When a neutral Ta vacancy defect (VTa) (next to 5 Pd and 9 Ta) in Ta3Pd2 intermetallic (I4/mmm, #139) (in the palladium-rich limit, using a cell of 25 atoms) is calculated with PBEsol, the energy of formation is 2.63 eV.

When a neutral Se vacancy defect (VSe) in NpAsSe (P4/nmm, #129) (24-atom cell, chemical potentials of the pure elements) is calculated with PET-OMat-S (machine-learned potential), the energy of formation is 3.29 eV.

When a neutral N interstitial (N_i) in Mg14InSn intermetallic (P4/mmm, #123) (32-atom cell, chemical potentials of the pure elements) is calculated with LDA (remark: doubtful: it includes the strain energy of another functional's geometry), the energy of formation is -2.03 eV.

When neutral Zn on the vanadium site (Zn_V) in VRu2Zn intermetallic (Fm-3m, #225) (32-atom cell, chemical potentials of the pure elements) is calculated with HSE06 (remark: doubtful: it includes the strain energy of another functional's geometry), the energy of formation is 1.93 eV.